Simulation summary

Q: What does r²SCAN give for BeSO4 (I-4) (at a temperature of 600 K)?
A: The median free path (heat carriers) is 7.2 nm, the median speed (heat carriers) is 4.0 km/s and the median lifetime (heat carriers) is 1.7 ps.

Task: estimate the r²SCAN result for nadorite (PbSbO2Cl) (at a temperature of 300 K).
Answer: median free path (heat carriers) 5.4 nm, median speed (heat carriers) 1.8 km/s and median lifetime (heat carriers) 4.2 ps